Computed values

compound & space group & case & functional & remark & result \\
\hline
Hf2FeCu & P4/mmm & (1 1 0) surface plane, t_film = 8.8 Å & HLE17 & - & DOS within ~0.2 eV of EF 0.761 states/eV per atom; spin polarisation near the Fermi level 17.66 %; maximum local spin moment 1.856 Bohr magnetons \\
MgIn2 & P-62m & (10-10) surface plane, t_film = 9.7 Å & r²SCAN & doubtful & DOS within ~0.2 eV of EF 0.515 states/eV per atom \\
HfTaS2Se2 & Cm & sheet, 2 layers & rev-vdW-DF2 & - & DOS within ~0.2 eV of EF 0.393 states/eV per atom \\
VRh & Cmmm & (1 0 0) surface plane, t_film = 17.3 Å & r²SCAN+SOC & - & DOS within ~0.2 eV of EF 0.963 states/eV per atom \\
Sc4Ru3Ga & R-3m & (10-10) surface plane, t_film = 3.9 Å & GGA-PBEsol & - & DOS within ~0.2 eV of EF 0.703 states/eV per atom \\
Zr6CN2 & P-31m & (10-10) surface, 9.8 Å film & SOGGA & - & DOS within ~0.2 eV of EF 0.985 states/eV per atom \\
La5In3 & I4/mcm & (1 0 1) surface plane, t_film = 13.8 Å & BLYP & - & DOS within ~0.2 eV of EF 1.262 states/eV per atom \\
MnPdGa2 & P4/mmm & (1 1 0) surface plane, t_film = 7.9 Å & HSE06 & - & DOS within ~0.2 eV of EF 0.341 states/eV per atom; spin polarisation near the Fermi level -6.05 %; maximum local spin moment 3.965 Bohr magnetons \\
LaUAs2 & P4/mmm & (1 1 0) surface plane, t_film = 5.9 Å & r²SCAN & - & DOS within ~0.2 eV of EF 0.419 states/eV per atom; spin polarisation near the Fermi level 85.68 %; maximum local spin moment 2.672 Bohr magnetons \\
MgY2Sc & P4/mmm & - & GGA-PBEsol & - & DOS within ~0.2 eV of EF 1.544 states/eV per atom; average band velocity magnitude at EF 1.929 10⁵ m/s; arithmetic mean of the Voigt and Reuss shear moduli 18.85 GPa; Young's modulus (Voigt–Reuss–Hill average) 49.47 GPa; second-order elastic constant C11 70.92 GPa; second-order elastic constant C12 21.41 GPa \\
UIr3 & Pm-3m & - & r²SCAN & - & DOS within ~0.2 eV of EF 0.983 states/eV per atom; average band velocity magnitude at EF 2.620 10⁵ m/s \\
V2Rh3 & Immm & (1 1 0) surface plane, t_film = 4.3 Å & HSE06 & - & DOS within ~0.2 eV of EF 0.453 states/eV per atom \\